[HSE06 hybrid DFT] MgNbVO6 in Cm: mean distance from the Nb site to its 4 nearest neighbours = 1.865 Å
[r2SCAN meta-GGA] Nb₂La₂C₃ in C2/m, no. 12: mean distance from the Nb site to its 4 nearest neighbours = 2.163 Å